Calculated properties

| Compound | Symmetry | Case | Functional | Computed band gap [eV] | measured |
|---|---|---|---|---|---|
| Cs2AgBiCl6 double perovskite | Fm-3m, #225 | -0.75% biaxial strain in the (001) plane | evGW@r²SCAN | 3.98 | unstrained Cs2AgBiCl6 (double perovskite, Fm-3m): band gap = 2.77 eV |
| AgC2N3 | Pnma, #62 | -1.2% biaxial strain in the (100) plane | HSE12s | 4.90 | - |
| Hf4MnCu | P4/mmm, #123 | -1% uniaxial strain along [100] | PBEsol+DMFT | 0.00 | - |
| NaAgS | Cmme, #67 | - | HSE06 | 3.15 | - |
| RhAgNiAl5 | P3m1, #156 | at 2 GPa | r2SCAN | 0.00 | - |
| GaAl3P2Sb2 | Cm, #8 | - | DD-r²SCANH | 1.21 | - |
| TlOBr | Pmmn, #59 | - | CAM-B3LYP | 4.08 | - |
| K6Na6BiP3 | Cm, #8 | - | HSE06 | 0.61 | - |
| Cs2AlH5 | P4/mmm, #123 | - | DD-r²SCANH | 4.49 | - |
| Pb2HgS2Cl2 | C2/m, #12 | - | HSE06 | 2.82 | - |
| Ag7AuGa2Sb | Cm, #8 | - | r²SCAN+SOC | 0.00 | - |
| ZrCoNi6 | P4/mmm, #123 | - | HISS | 0.00 | - |